{"formula": "reaction in which solvent water hydrolyzes the Sn–N bond of a Sn(OH)3-NHSn(OH)3 cluster mimicking an oxidized tin nitride surface", "case": "hydrolytic cleavage in neat water with 3 additional explicit waters", "xc": "ωB97M-V/SMD//B3LYP-D4", "remark": "this method missed its lab check; includes the metal's uptake of water; the metal may hold too few waters; forms with a further bridge, which can be much lower, were left out", "ΔG(separated reactants → reactant complex) at 25 °C [kJ/mol]": -88.9, "activation free energy ΔG‡ for breaking the Sn-N bond at 25 °C (referenced to infinitely separated reactants) [kJ/mol]": -38.2, "relative free energy of the product complex (PC) at 25 °C, with the sum of the isolated reactants set to zero [kJ/mol]": -90.6}
{"formula": "methylated amorphous SiO2 (a model of SiOCH), with 2.8 Si-CH3 and 1.4 OH per nm²", "case": "benzenethiol adsorbed, 1.45 nm² cell", "xc": "r2SCAN+rVV10", "remark": "not checked against measurements; one patch of a glass that a learned potential made; the slab may have a lower form", "molecular ΔE_ads (negative for binding) [eV]": -0.81}
{"formula": "beta-silicon nitride", "case": "C at the N position complexed with a H interstitial defect, charge -1, spin 1/2, on the N site with 3 Si at a mean 1.74 Å, about Cs symmetry, nucleus: Si with 4 N at 1.70 to 1.73 Å, 3.12 Å from the atom with the most spin", "xc": "r2SCAN on HSE06 geometries", "remark": "this charge is never the stable one; the isotropic part lacks core polarization", "isotropic hyperfine constant a(²⁹Si) [MHz]": -134, "silicon-29 dipolar hyperfine coupling constant (A∥ − A_iso)/2 [MHz]": -6.10}
{"formula": "the gas-phase ligand exchange Co(acac)2 + BH3 → CoH(acac) + BH2OC(CH3)(CHC(CH3)(O))", "case": "acac: acetylacetonate", "xc": "ωB97X-D3(BJ)", "transition-state entropy at 298 K and 1 bar (relative to the separated reactants, quartet path, step 1 of 2) [J/(mol K)]": -144.3, "zero-point contribution to the transition-state enthalpy (relative to the separated reactants, quartet path, step 1 of 2) [kJ/mol]": 14.0}